{"compound": "ferroelectric orthorhombic HfO2", "system": "O_i–O_i, charge +2, at a 3-fold site of O, C1 symmetry, local vibrational mode: the 2nd highest of 3, mainly a stretch of O-O", "method": "DFT (r2SCAN)", "share of the mode's kinetic energy (on the O with the 2nd shortest nearest-neighbour distance of the defect's 3)": 0.50, "mode kinetic energy fraction on O at 1.47 Å from the defect's O": 0.48}
{"compound": "wurtzite GaN", "space_group": "P63mc", "system": "Ca on Ga's site next to S on N's site, charge 0, C3v symmetry, local vibrational mode: the highest of 2, 2-fold degenerate, in a phonon gap", "method": "DFT (r2SCAN)", "fractional contribution of the defect's sulfur atom to the kinetic energy of the mode": 0.69, "kinetic energy fraction of the mode localized on a Ca neighbor at 2.52 Å from the defect S": 0.12, "greater of the fractional contributions to the mode kinetic energy from the 2 Ga neighbours 2.22 Å away from the S of the defect": 0.08, "kinetic energy fraction of the mode localized on the smaller contributor of the 2 Ga neighbors at 2.22 Å from the defect S": 0.08}
{"compound": "zincblende InP", "system": "H_i–S_P, charge 0, C3v symmetry, local vibrational mode: the highest of 4 found about its light atoms, mainly a stretch of In-H", "method": "DFT (r2SCAN)", "remark": "the structure may be metastable in r2SCAN", "fractional contribution of the defect's hydrogen atom to the kinetic energy of the mode": 0.99, "displacement angle θ relative to ⟨111⟩ (defect H) [degrees]": 0}
{"compound": "MgO", "space_group": "Fm-3m", "system": "B on Mg's site next to B on Mg's site, charge +2, Ci symmetry, local vibrational mode: the 7th highest of 8, shared by the defect's B and B", "method": "DFT (r2SCAN)", "kinetic energy distribution (KED) fraction for the more strongly contributing of 2 O atoms located 1.42 Å from the defect B": 0.04, "fractional contribution to the mode's kinetic energy from the smaller contributor of 2 oxygen atoms 1.42 Å from the defect's boron": 0.04, "tilt of the oscillation direction away from ⟨111⟩ for one of the two B atoms of the defect complex [degrees]": 4}
{"compound": "4H-SiC", "system": "O_i–B_Si, 4H polytype, charge 0, C1 but nearly Cs symmetry, local vibrational mode: the 3rd highest of 3", "method": "DFT (r2SCAN)", "remark": "may lie within the host's longitudinal optical band", "kinetic energy fraction of the mode localized on a C neighbor at 1.45 Å from the defect O": 0.35, "fractional contribution of the defect's boron atom to the kinetic energy of the mode": 0.17, "fractional contribution of the defect's oxygen atom to the kinetic energy of the mode": 0.16, "greater of the fractional contributions to the mode kinetic energy from the 2 C neighbours 1.59 Å away from the B of the defect": 0.11, "kinetic energy fraction of the mode localized on the smaller contributor of the 2 C neighbors at 1.59 Å from the defect B": 0.11}
{"compound": "α-quartz SiO2", "space_group": "P3221", "system": "Al on Si's site next to interstitial Cu, charge +1, C1 symmetry, local vibrational mode: the 2nd highest of 2, mostly of atoms other than the defect's Al, in a phonon gap", "method": "DFT (r2SCAN)", "remark": "may lie within the host's longitudinal optical band", "kinetic energy distribution (KED) fraction for the more strongly contributing of 2 O atoms located 1.81 Å from the defect Al": 0.38, "fractional contribution to the mode's kinetic energy from the smaller contributor of 2 oxygen atoms 1.81 Å from the defect's aluminum": 0.27, "fraction of the mode's kinetic energy on a nearby Si atom (larger contribution of 2 such atoms)": 0.16, "squared amplitude of the normalized mass-weighted eigenvector on a nearby Si atom (smaller value of 2 such atoms)": 0.11}
{"compound": "alpha-quartz GeO2", "space_group": "P3121, No. 152", "system": "Y_Ge–P_Ge, charge 0, C1 symmetry, local vibrational mode: the 2nd highest of 9, mainly a stretch of O-P", "method": "DFT (r2SCAN)", "mode kinetic energy fraction on O at 1.54 Å from the defect's P": 0.66, "fractional contribution of the defect's phosphorus atom to the kinetic energy of the mode": 0.21, "mode kinetic energy fraction on O at 1.49 Å from the defect's P": 0.05, "angle between the c axis and the displacement of the defect P atom [degrees]": 75}
{"compound": "Ge-I", "system": "P_Ge–B_Ge, at the measured lattice, charge 0, C3v symmetry, local vibrational mode: the 2nd highest of 4, mainly a stretch of P-B", "method": "DFT (r2SCAN)", "fractional contribution of the defect's boron atom to the kinetic energy of the mode": 0.87, "fractional contribution of the defect's phosphorus atom to the kinetic energy of the mode": 0.10, "displacement angle θ relative to ⟨111⟩ (defect B) [degrees]": 0}
{"compound": "hexagonal La2O3", "space_group": "P-3m1", "system": "Y on La's site next to interstitial H, charge -1, Cs symmetry, local vibrational mode: the highest of 4", "method": "DFT (r2SCAN)", "fractional contribution of the defect's hydrogen atom to the kinetic energy of the mode": 0.95, "angle between the c axis and the displacement of the defect H atom [degrees]": 90}
{"compound": "tetragonal SrTiO3", "system": "H_i–Va_Sr, charge -1, Cs symmetry, local vibrational mode: the highest of 2, mainly a stretch of O-H", "method": "DFT (r2SCAN)", "remark": "the perfect host has unstable modes in r2SCAN", "fractional contribution of the defect's hydrogen atom to the kinetic energy of the mode": 0.94, "mode kinetic energy fraction on O at 0.97 Å from the defect's H": 0.06, "angle between the c axis and the displacement of the defect H atom [degrees]": 45}
{"compound": "ZB GaAs", "system": "Zn_Ga–Si_Ga, charge 0, Cs symmetry, local vibrational mode: the 2nd highest of 3", "method": "DFT (r2SCAN)", "fractional contribution of the defect's silicon atom to the kinetic energy of the mode": 0.81, "fraction of the mode's kinetic energy on an As atom 2.40 Å from the defect's Si (largest fraction among 3 such atoms)": 0.07, "fraction of the mode's kinetic energy on an As atom 2.40 Å from the defect's Si (2nd largest fraction among 3 such atoms)": 0.04, "fractional contribution to the mode's kinetic energy from the 3rd largest contributor of 3 arsenic atoms 2.40 Å from the defect's silicon": 0.04, "displacement angle θ relative to ⟨100⟩ (defect Si) [degrees]": 17}
{"compound": "bixbyite Sc2O3", "system": "H_i–Va_Sc, charge -2, C1 symmetry, local vibrational mode: the 3rd highest of 3, a bend or wag of H across its bond to O", "method": "DFT (r2SCAN)", "fractional contribution of the defect's hydrogen atom to the kinetic energy of the mode": 0.66, "mode kinetic energy fraction on O at 0.98 Å from the defect's H": 0.08, "kinetic energy distribution (KED) fraction for one oxygen atom in the vicinity of the defect": 0.03, "displacement angle θ relative to ⟨100⟩ (defect H) [degrees]": 22}
{"compound": "c-Si", "system": "N_i–S_Si, charge 0, Cs symmetry, local vibrational mode: the 2nd highest of 3", "method": "DFT (r2SCAN)", "remark": "may depend on the cell's size and k-points", "fractional contribution of the defect's nitrogen atom to the kinetic energy of the mode": 0.59, "kinetic energy fraction of the mode localized on a Si neighbor at 1.74 Å from the defect N": 0.31, "kinetic energy fraction of the mode localized on a Si neighbor at 1.71 Å from the defect N": 0.06, "kinetic energy fraction of the mode localized on a Si neighbor at 1.77 Å from the defect N": 0.02, "displacement angle θ relative to ⟨111⟩ (defect N) [degrees]": 26}
{"compound": "HfZrO4", "space_group": "Pc", "system": "W on Hf's site next to interstitial H, polar orthorhombic phase, Hf and Zr in alternate (001) planes, charge 0, C1 symmetry, local vibrational mode: the 2nd highest of 3", "method": "DFT (r2SCAN)", "fractional contribution of the defect's hydrogen atom to the kinetic energy of the mode": 0.94, "mode kinetic energy fraction on O at 2.07 Å from the defect's H": 0.02}
{"compound": "α-Al2O3", "space_group": "R-3c", "system": "C on O's site next to Si on Al's site, charge +1, C1 symmetry, local vibrational mode: the only one, shared by the defect's C and Si", "method": "DFT (r2SCAN)", "fractional contribution of the defect's carbon atom to the kinetic energy of the mode": 0.68, "fractional contribution of the defect's silicon atom to the kinetic energy of the mode": 0.21, "angle between the c axis and the displacement of the defect C atom [degrees]": 53}
{"compound": "2H-WS2", "space_group": "P63/mmc, No. 194", "system": "C_S–C_S, 2H polytype, at the measured lattice, charge 0, D3h symmetry, local vibrational mode: the 3rd highest of 5, shared by the defect's C and C, 2-fold degenerate", "method": "DFT (r2SCAN)", "KE(C)/KE(mode) for one of the defect's two C atoms": 0.50, "proportion of the vibrational mode's kinetic energy carried by the other atom of the defect's C pair": 0.49}
{"compound": "3C-GaP", "system": "O_P–O_P, charge -2, C1 symmetry, local vibrational mode: the highest of 5, mainly a stretch of Ga-O", "method": "DFT (r2SCAN)", "remark": "the cell may be too small", "fraction of the mode's kinetic energy on the defect O atom that is closer to its nearest Ga": 0.87, "kinetic energy fraction of the mode localized on a Ga neighbor at 1.88 Å from the defect O": 0.07, "modal KE fraction on the defect O with the larger d_min(O–Ga)": 0.03, "kinetic energy distribution (KED) fraction for one phosphorus atom in the vicinity of the defect": 0.02, "angle of the motion from a ⟨110⟩ direction for the defect's O with the shorter distance to its nearest Ga [degrees]": 10}
{"compound": "wurtzite AlN", "space_group": "P63mc, No. 186", "system": "C_Al, charge 0, Cs symmetry, local vibrational mode: the 2nd highest of 3", "method": "DFT (r2SCAN)", "fractional contribution of the defect's carbon atom to the kinetic energy of the mode": 0.63, "kinetic energy distribution (KED) fraction for the more strongly contributing of 2 N atoms located 1.50 Å from the defect C": 0.10, "fractional contribution to the mode's kinetic energy from the smaller contributor of 2 nitrogen atoms 1.50 Å from the defect's carbon": 0.09, "mode kinetic energy fraction on N at 1.49 Å from the defect's C": 0.06, "angle between the c axis and the displacement of the defect C atom [degrees]": 82}
{"compound": "zincblende GaSb", "space_group": "F-43m, No. 216", "system": "Va_Sb–Be_Ga, charge +2, C3v symmetry, local vibrational mode: the highest of 2, 2-fold degenerate", "method": "DFT (r2SCAN)", "fractional contribution of the defect's beryllium atom to the kinetic energy of the mode": 0.95}